## m-hafnium(IV) oxide, magnesium atom occupying a hafnium lattice site next to a zirconium atom occupying a hafnium lattice site (MgHf–ZrHf)
HSE06 results
remark: shallow levels aren't counted
most negative stable charge state: -2 e